RPBE//rev-vdW-DF2 run on reaction MoCp(CO)2(NO)* → MoCp(CO)(NO)* + CO* on Mo(111) (remark: an adsorbate's ring lies on the surface, and has nearly left its metal; it probably has a faster way to split) finished: activation barrier from the adsorbed reactant = 0.08 eV
RPBE//rev-vdW-DF2 run on bond-breaking step that turns adsorbed SiCl2F into adsorbed SiClF plus chlorine adatom on Si/Ti-terminated Ti5Si3(0001) (remark: the program warned about an electronic state) finished: activation barrier from the adsorbed reactant = 0.75 eV
r2SCAN+rVV10//rev-vdW-DF2 run on reaction Ru(dmbd)(CO)3* → Ru(CO)3* + dmbd* on Al-terminated RuAl(100) precovered with 14.9 Al per nm², 1.61 nm² cell, dmbd: 2,3-dimethylbutadiene (remark: the same calculation in rev-vdW-DF2 missed its lab check on clean surfaces' barriers; the surface itself rearranges; an adsorbed state may be short-lived; the barrier may be far too high, as the path may not begin at the reactant's lowest pose; the layer is metastable; only an estimate, as no saddle converged; further bonds break past the saddle) finished: activation barrier from the adsorbed reactant = 1.62 eV
r2SCAN+rVV10//rev-vdW-DF2 run on Ta(CH3O)(NH2)*-to-Ta(CH3OH)(NH)* step on an ε-TaN(10-11) slab terminated by N atoms (remark: the same calculation in rev-vdW-DF2 missed its lab check) finished: activation barrier from the adsorbed reactant = 1.76 eV